First-principles data

WC predicts that a neutral Cd monovacancy in a sheet of CdCl2 (36-atom supercell) has a total spin magnetic moment of the cell of 2.001 Bohr magnetons and a maximum atom-resolved spin moment of 0.115 Bohr magnetons.
r²SCAN gives a neutral H monovacancy (site 3 of 3) in RbKCaH4 [I4mm, tetragonal] (35-atom supercell) a mean radial displacement of the defect's first coordination shell (positive outward) of -0.019 angstrom and a maximum host-atom displacement Δr_max of 0.134 angstrom.
OFR2 predicts that a Sn-for-Nb substitution (site 2 of 2) in NbSe2 [P63/mmc, hexagonal] (1 out of 12) has a DOS near EF (about ±0.4 eV) of 0.590 states/eV per atom.
r2SCAN+D3(BJ) gives a sheet of HfTaS2Se2 [Cm] (2 layers) an energy of cleavage of 0.44 J m-2.
HSE predicts that a Ta-for-Al substitution in rhombohedral BiAlO3 [R3c, rhombohedral] (1 out of 8) has a computed largest Eg near the Fermi energy of 2.317 eV.
AM05 gives the (100) surface of Y2Pt2Bi [P4/mbm] (7.9 Å film) a workfunction of 3.03 eV.
GGA-PBEsol gives a Ta-for-Hf substitution in Ba3Hf2ZrO9 [P-3m1, trigonal] (1 out of 6) (remark: doubtful) a total spin magnetic moment of the cell of 0.463 Bohr magnetons and a maximum atom-resolved spin moment of 0.073 Bohr magnetons.
MS0 gives Ra2CaSeO6 [Fm-3m] (remark: doubtful) a mh* (harmonic average over directions) of 2.349 mₑ.
DFT-LDA gives a sheet of Ga2Se5 [C2/m, monoclinic] (layer count 2) an electron affinity χ of 4.22 eV.
SevenNet-l3i5 (machine-learned potential) gives Ba3SrPt8Ge2Sb6 [Fmm2] a max. Γ phonon freq. (computed cell) of 170.1 cm⁻¹.
HSE predicts that a neutral interstitial H atom in MnV2ZrO6 [R3, rhombohedral] (40-atom cell, chemical potentials of the pure elements) (remark: doubtful: it includes the strain energy of another functional's geometry) has an energy of formation of 1.37 eV.
HISS gives a (110) film of SrCaMgP2 (about 8 Å thick (on the ordered crystal's own axes), with Hg for the outermost Ca) an ionization energy of 4.37 eV.
DFT-LDA predicts that Mg2Pb3Se3TeS [Imm2, orthorhombic] (remark: doubtful: it includes the strain energy of another functional's geometry) has a formation energy from the elements of -0.71 eV per atom.
r²SCAN predicts that Au substituting for Co (9-fold site) in ZrCoZn [P31m] (1 in 9) (remark: doubtful) has a DOS near EF (about ±0.4 eV) of 0.740 states/eV per atom.
r²SCAN gives a neutral Co vacancy (site 1 of 2) in IrCo6Pt [P-6m2] (24-atom cell) a DOS near EF (about ±0.4 eV) of 0.803 states/eV per atom, a spin polarization around the Fermi energy of -58.80 %, a total spin magnetic moment of the cell of 36.17 Bohr magnetons and a maximum atom-resolved spin moment of 2.099 Bohr magnetons.
r2SCAN+SOC gives the (010) Pd3Au4 surface [Immm, orthorhombic] (film thickness 7.9 Å) a computed band gap of 0.00 eV.
WC gives a Hf-for-Ti substitution in Ti2GaC MAX phase [P63/mmc, hexagonal] (1 out of 16) a DOS near EF (about ±0.4 eV) of 0.386 states/eV per atom.
GGA-PBEsol predicts that a Pb-for-In substitution (site 1 of 3) in La2RhIn8 [Cmmm, orthorhombic] (1 out of 24) has a DOS near EF (about ±0.4 eV) of 0.403 states/eV per atom.
HSE12 gives the (001) Ni2B surface [Pnma, orthorhombic] (film thickness 12.5 Å) (remark: doubtful: it includes the strain energy of another functional's geometry) an E_surf of 2.16 J m-2.
HISS predicts that Zr substituting for Ta in Ta2RuCo5 [Cmmm] (1 in 8) has a DOS near EF (about ±0.4 eV) of 0.283 states/eV per atom.
r²SCAN predicts that Na3ScBr6 [P-31c, trigonal] has a computed minimum vertical band gap of 3.889 eV.
MEAM (force field) gives MnFe5Ni4 [P4mm] an elastic stiffness coefficient c44 of 77.70 GPa, a Poisson's ratio νH in the Hill approximation of 0.342, a polycrystalline longitudinal sound velocity of 5.597 km s⁻¹, a speed of sound (shear waves, polycrystal) of 2.745 km s⁻¹ and a Debye temperature from elastic constants of 405.4 K.
LDA (VWN) gives V2FeS4 [C2/m] a DOS near EF (about ±0.4 eV) of 0.900 states/eV per atom, a spin polarization around the Fermi energy of -17.74 % and a maximum atom-resolved spin moment of 2.352 Bohr magnetons.
vdW-DF2 predicts that O substituting for S (site 1 of 3) in Ag2CdSiS4 [Pmn21] (1 in 16) (remark: doubtful: it includes the strain energy of another functional's geometry) has a ΔE_sub of -1.67 eV.
HSE predicts that the (11-20) BaOsF6 surface [R-3m, rhombohedral] (film thickness 7.5 Å) has a maximum atom-resolved spin moment of 1.216 Bohr magnetons.
HSE predicts that a neutral Y monovacancy (next to 3 As, 1 S and 2 Te) in Y6As3TeS2 [C2/m, monoclinic] (36-atom cell, chemical potentials of the pure elements) (remark: doubtful: it includes the strain energy of another functional's geometry) has an energy of formation of 2.29 eV.
GGA-PBEsol gives the (001) RuAsSe surface [P21/c, monoclinic] (film thickness 8.5 Å) a workfunction of 4.88 eV.
HSE gives MoIr6Ga [P4/mmm, tetragonal] a formation energy from the elements of -0.37 eV per atom.
r2SCAN+D3(BJ) predicts that a sheet of ordered SnS1.5Se0.5 [P-1, triclinic] (1L) has an ionization energy of 6.81 eV.
mBEEF predicts that a Sn-for-Ga substitution (site 4 of 7) in Ga7P3As4 [Imm2, orthorhombic] (1 out of 14) (remark: doubtful: it includes the strain energy of another functional's geometry) has a ΔE_sub of 2.03 eV.
r2SCAN+D3(BJ)-ATM predicts that a P-for-N substitution (site 2 of 2) in Zr8Al4CN3 [P-3m1, trigonal] (1 out of 9) has a ΔE_sub of 2.14 eV.
PET-OMAD-S (machine-learned potential) predicts that the (101) ScV2Ga4 surface [I4/mmm, tetragonal] (film thickness 4.0 Å) has an E_surf of 1.52 J m-2.